| Crystal | Symmetry | Case | Theory | Remark | Result | measured |
|---|---|---|---|---|---|---|
| MgCN2(1 1 0) | I-42d | 9.5 Å thick layer | r2SCAN | doubtful: the cells may differ in a second way, such as a distortion that only some of them made, so their differences needn't come from the stated change | calculated minimum direct band gap 4.574 eV | - |
| Hf2WGa2(1 0 0) | P4/mbm | 3.4 Å thick layer | v2-sregTM | - | work function Φ 4.10 eV | - |
| Cs2TeCl4Br2 | I4/mmm | (100) surface, 15.1 Å film | r2SCAN | - | calculated minimum direct band gap 2.753 eV | - |
| Ba3SnN | Pm-3m | - | BLYP | - | density of electronic states g(E) within roughly 0.4 eV on either side of the Fermi level 1.191 states/eV per atom | - |
| Ba2PdO3 | Immm | (001) surface, 19.8 Å film | LDA | - | density of electronic states g(E) within roughly 0.2 eV on either side of the Fermi level 0.169 states/eV per atom | - |
| NiV2Se4(0 1 0) | C2/m | 5.0 Å thick layer | PBEsol | - | density of electronic states g(E) within roughly 0.2 eV on either side of the Fermi level 0.541 states/eV per atom | - |
| TiMoAl2(0 1 0) | Imm2 | 12.6 Å thick layer | r²SCAN+SOC | - | density of electronic states g(E) within roughly 0.2 eV on either side of the Fermi level 0.650 states/eV per atom | - |
| Sr2Cu2SiGe3 | Pm | - | r2SCAN | doubtful: this method may have relaxed the cell to another structure than the given one | excess enthalpy over a mechanical mixture of Cmcm SrCuSi2 and Cmcm SrCuGe2 4.787 meV per atom | - |
| Mg3Ta6O11 | P-3m1 | Se replacing O (next to 4 Ta), substitution level 1/22 | r²SCAN+rVV10 | - | substitutional energy 6.61 eV | - |
| Cs2Rb4Au6Sb3As | Pm | - | r2SCAN | doubtful: it includes the strain energy of another functional's geometry | excess enthalpy over a mechanical mixture of R-3m CsRb2Au3Sb2 and R-3m CsRb2Au3As2 2.153 meV per atom | - |
| NiTiO3 | R3c | - | DD-r²SCANH | not the ground state | calculated widest band gap in the vicinity of the Fermi level 3.306 eV; calculated energy separation between the highest filled and lowest empty states 3.306 eV; largest single-site spin moment (m_max) 1.712 μ_B | NiTiO3 (R-3): ordered moment 2.3 μB (for Ni, neutron diffraction) |
| PdSnSe4 | C2/m | N replacing Se (next to 2 Pd and 1 Sn), substitution level 1/24 | r²SCAN+D3(BJ) | - | substitutional energy 3.36 eV | - |
| Ga5PAs4(1 0 0) | Imm2 | 4.0 Å thick layer | HSE06@PBE | - | electron affinity χ 3.38 eV | - |
| half-Heusler TiRhSb | F-43m | (110) surface, 10.7 Å film | BEEF-vdW | - | ionization potential (IP) 4.41 eV | - |
| RbCl3(1 0 0) | P-1 | 16.5 Å thick layer | r2SCAN | - | specific surface energy 0.07 J m-2 | - |
| PbSnPo2 | R-3m | - | PBEsol | without LO-TO splitting | top zone-centre optical mode 102 1/cm | - |
| NiAs-type IrSb | - | Cu replacing Ir, substitution level 1/24 | rMS-RPBEl | doubtful: it includes the strain energy of another functional's geometry | substitutional energy 0.07 eV | - |
| Pd6Cu2Ge | P-62m | (10-10) surface, 12.5 Å film | PBEsol | - | density of electronic states g(E) within roughly 0.2 eV on either side of the Fermi level 0.508 states/eV per atom | - |
| Na2LaReN4 | C2 | - | HSE06 | - | median photon energy of the optical transitions 6.094 eV | - |
| Cd3HgZn2Te6 | Pm | neutral Zn vacancy (site 2 of 2), 24-atom cell, from the pure elements | mBEEF | doubtful: it includes the strain energy of another functional's geometry | defect formation enthalpy ΔH_f 2.54 eV | - |
| Sc2ZrGaN | P4/mmm | - | SCAN | - | density of electronic states g(E) within roughly 0.4 eV on either side of the Fermi level 0.501 states/eV per atom | - |
| Ti8C5 | R-3m | Mn substituting for Ti (3-fold site), 1 in 16 | MS-B86bl | - | density of electronic states g(E) within roughly 0.4 eV on either side of the Fermi level 0.466 states/eV per atom; DOS spin polarization near E_F 3.38 %; total spin moment per cell 2.183 μ_B; largest single-site spin moment (m_max) 2.946 μ_B | - |
| Sc6ZnTe2 | P-62m | (10-10) surface, 13.3 Å film | r²SCAN+SOC | - | density of electronic states g(E) within roughly 0.2 eV on either side of the Fermi level 1.109 states/eV per atom | - |
| Mg2YPd4Al | R-3m | La replacing Y, substitution level 1/4 | optB86b-vdW | - | density of electronic states g(E) within roughly 0.4 eV on either side of the Fermi level 0.421 states/eV per atom | - |